DFT results

MoRh4Pt4 (I4/mmm), (100) surface, 4.1 Å film | PBEsol | surface energy γ 2.7 J m-2
ZrMoN (P4/nmm), (100) surface, 6.4 Å film | r2SCAN+SOC | surface energy γ 3.1 J m-2